DFT results

| Formula | Case | Method | Remark | Result |
|---|---|---|---|---|
| Si3≡Si• dangling bond near the Al2O3/Si(001) interface | 0.9 Å into the Si from interface 1, the upper (001) face of Si against Al2O3, total charge 0, reaction: Si• + HF → Si-F + H | HISS | one path at one site in one model; the released atom ends up bonded, not free; more than one step, with one saddle converged; not checked against measurements | transition-state energy relative to the isolated neutral dangling bond and gas-phase HF 0.52 eV |
| freestanding ZrO2 membrane with (101) faces and 8 cation layers, derived from the polar oIII polymorph (Pca2_1) | polar axis ∥ c, biaxial strain ε = -1.5%, uncapped, P+ and P− faces as in the as-cut film | r2SCAN+rVV10 | not checked against measurements; the film left that phase as it relaxed, and what it became depends on the search | layer-averaged bond length for cation layer 1 (layer 1 at the positive polar face) 2.092 angstrom; layer-averaged bond length for cation layer 2 (layer 1 at the positive polar face) 2.113 angstrom; layer-averaged bond length for cation layer 3 (layer 1 at the positive polar face) 2.166 angstrom; layer-averaged bond length for cation layer 4 (layer 1 at the positive polar face) 2.138 angstrom; layer-averaged bond length for cation layer 5 (layer 1 at the positive polar face) 2.138 angstrom; layer-averaged bond length for cation layer 6 (layer 1 at the positive polar face) 2.166 angstrom |